DFT results

- hydroxyl-terminated α-Al2O3(0001) (15.3 μ-OH/nm²), band of the antisymmetric deformation of CH3 bonded to Si (6 modes per cell) at the reacting site before the step O-SiMe3* + TiCl4 → O-TiCl3* + SiMe3Cl (earlier: SiMe3(NMe2) binds at O-H and loses NMe2 as HNMe2), 1.4 nm² per periodic cell: rev-vdW-DF2 (remark: such values missed their lab check in r2SCAN+rVV10) intensity-weighted harmonic frequency ΣI_iω_i/ΣI_i 1443 1/cm
- magnesium and titanium co-doped zinc blende Al0.67Sc0.33N, 4.17 at.% Mg and 4.17 at.% Ti on the cation sublattice, σ = 0, single SQS configuration, Al28Sc16Ti2Mg2N48: HSE06 on r²SCAN+rVV10 geometries (remark: this method missed its lab check) calculated band gap Eg (counting any defect levels) 3.60 eV
- amorphous In-Ga-Zn-O (In:Ga:Zn = 3:2:1), O atom (bonded to 1 In, 1 Ga and 1 Zn; 3.00 Å from the defect) at interstitial H (charge -1; as a hydroxyl; nearest metals Ga at 2.5 Å, Ga at 2.6 Å, Ga at 2.6 Å, In at 2.8 Å and In at 2.8 Å): DFT (r2SCAN) (remark: such values missed their lab check; a learned potential made the glass; it may ionize in a larger cell; metals trap two of the electrons, and in HSE06 such forms are almost never as stable as charge +1; includes a lasting rearrangement of the glass) ¹⁷O QCC (C_Q) 6.50 MHz, quadrupole asymmetry parameter η 0.61
- NH2/H-terminated GaN(10-10) (one NH2 on each surface Ga, one H on each surface N), band of the antisymmetric Si-C stretch of CH3 bonded to Si (mixed with the rock of CH3 bonded to Si; 2 modes per cell) at the reacting site after the step N-H* + SiMe3(NMe2) → N-SiMe3* + HNMe2, 1.0 nm² per periodic cell: rev-vdW-DF2 (remark: the product may have lower forms) average length of the stretching bonds 1.887 angstrom
- Ge(110), with one H on each top Ge atom, etch step F2(g) → F (on the site's neighbour Ge) + F (on the site's own Ge), with the surface's Ge-Ge (the named bond) parted (the first reaction of F2 near the Ge-Ge chain bond of (*Ge)(*GeH)2GeF), 1.36 nm² cell: RPBE//r²SCAN+rVV10 (remark: not checked against measurements) E(product) − E(separated reactants) -4.69 eV
- (V_O + H) complex near the interface of a HfO2/SiO2 stack on a Si(001) substrate, 0.1 Å deep in a-SiO2 from interface 1 (top (001) surface of Si): HISS (remark: one site in one model; not checked against measurements) defect passivation energy with chemical potentials set by H2 molecules (Fermi energy at Si midgap, negative if exothermic) 0.60 eV
- gas-phase reaction Al(CH3)3 + SiH3OH → Al(OSiH3)(CH3)2 + CH4, second reactant: a molecular model of a lone silanol, in its smallest model; surface modeled: silica: ωB97X-D3(BJ) ΔrS(298 K, 1 bar) -14.4 J/(mol K)
- one V atom on free-standing monolayer 1T-TiS2 with two S vacancies, one in each face and as close as they can be: HSE06+rVV10 on r²SCAN+rVV10 geometries (remark: not checked against measurements; the empty opening is metastable; assumes that the spin changes freely) activation energy for penetration of the sheet from the site where it lands 1.11 eV
- N2O(ads) on PF3-precovered Ru(0001) with a PF3 areal density of 2.9 × 10^14 cm⁻², slab cell with a surface area of 1.02 nm²: r²SCAN+rVV10//rev-vdW-DF2 (remark: the same calculation in rev-vdW-DF2 missed its lab check on clean surfaces; an adsorbed state may be short-lived) change in adsorption energy relative to the clean surface (positive = weaker binding) 0.04 eV
- HI on Ni/Si-terminated NiSi(111) in the presence of preadsorbed iodine (6.0 × 10¹⁴ atoms/cm²), slab cell with a surface area of 1.16 nm²: RPBE//rev-vdW-DF2 (remark: the same calculation in rev-vdW-DF2 missed its lab check on clean surfaces; an adsorbed state may be short-lived) adsorbate binding energy (negative = attractive) 0.07 eV, change in adsorption energy relative to the clean surface (positive = weaker binding) 0.01 eV
- zinc-blende aluminium phosphide (space group F-43m, No. 216), substitutional lanthanum impurity at the aluminum site (La_Al), neutral charge state: r²SCAN + T-matrix and Boltzmann transport (remark: this method missed its lab check) defect concentration giving ΔκL/κL,0 = −10% at 300 K 2.9e+18 cm^-3, defect concentration giving ΔκL/κL,0 = −50% at 300 K 4.7e+19 cm^-3
- reaction (Cp)* → cyclo[CCHCHCHCH]* + H* on Si-terminated hexagonal MoSi2(10-11): harmonic transition-state theory on optB88-vdW//rev-vdW-DF2 (remark: the same calculation in rev-vdW-DF2 missed its lab check on barriers) log10 of the forward rate constant in s⁻¹ at 200 °C -0.3, log10 of the forward rate constant in s⁻¹ at 300 °C 1.9, log10 of the forward rate constant in s⁻¹ at 400 °C 3.5, 300 °C reverse rate constant per site at unit coverages, log10(k/s⁻¹) -3.3
- bare Ir(111) surface, ordered monolayer of the sulfonic acid C8H18O3S (R-SO3H → RSO3* + ½ H2, R = octyl), packing density 3.93 molecules/nm², 1 per supercell: r²SCAN+rVV10 on rev-vdW-DF2 geometries (remark: this kind of calculation missed its lab check; such changes were mostly too negative) ΔΦ -0.32 eV
- amorphous In-Ga-Zn-O (In:Ga:Zn = 4:2:3), Zn atom (bonded to 4 O; 2.89 Å from the defect) at an O vacancy with one H 3.4 Å away (charge -1; as H on metal; the missing O was bonded to 1 In, 1 Ga and 2 Zn; the metals nearest to the vacant site are In at 1.4 Å, In at 2.1 Å, In at 2.1 Å, Zn at 3.0 Å and Ga at 3.4 Å): DFT (r2SCAN) (remark: not checked against measurements; a learned potential made the glass; metals trap two of the electrons, and in HSE06 such forms are almost never as stable as charge +1; without the cell's charged background, about 0.2 eV higher per unit of positive charge; with the core hole its sign may differ) Zn 1s binding energy shift in the initial-state approximation, relative to the Zn mean in the pristine film 0.11 eV, initial-state contribution to the Zn 1s binding energy shift, referenced to the same atom with no defect present -0.24 eV
- hexagonal titanium silicocarbide (Ti3SiC2) (space group P6_3/mmc, No. 194), cadmium hopping between interstitial positions: PBEsol on r²SCAN geometries (remark: not checked against measurements) migration barrier within the (001) plane 0.55 eV, highest saddle-point energy along the Cd diffusion path relative to bulk Cd 2.91 eV
- a-InGaO (In:Ga = 1:1), O atom (bonded to 2 In and 1 Ga; 3.85 Å from the defect) at two interstitial H from a split H2 (charge 0; as one H on metal and a hydroxyl; the metals nearest to either H are In at 1.8 Å, Ga at 2.3 Å, In at 2.7 Å, In at 2.7 Å and In at 2.8 Å): DFT (r2SCAN) (remark: not checked against measurements; a learned potential made the glass; with the core hole its sign may differ) O 1s binding energy shift in the initial-state approximation, relative to the O mean in the pristine film -0.46 eV, initial-state contribution to the O 1s binding energy shift, referenced to the same atom with no defect present -0.10 eV